Computed values

We ran r2SCAN, with PBEsol+U's ε∞ on MnInAlS4 (space group Pnma) and found that its static εr is 15.7. We ran r2SCAN+rVV10 on Ag2MgSiS4 (space group I-42m) and found that its static εr is 7.6. We ran HSE06 on ZnAlSbTe (space group Pmn21) and found that its static εr is 10.9. When LiZnP (space group F-43m) is calculated with HSEsol, the static εr is 13.6. When it is measured, the static permittivity is 9.6 (zincblende). When Cd2ZnS3 (space group Imm2) is calculated with r²SCAN, the static εr is 9.0. We ran HSE06 on calcite LuBO3 (space group R-3c) and found that its static εr is 11.1. We ran r2SCANh on MgZn3O4 (space group Cm) and found that its static εr is 7.6. When Gd2Zr2O7 (space group Fd-3m) is calculated with r2SCAN, with HSE06's ε∞, the static εr is 39.2. In the lab, Gd2Zr2O7 (Fd-3m) shows a static permittivity of 33 (pyrochlore).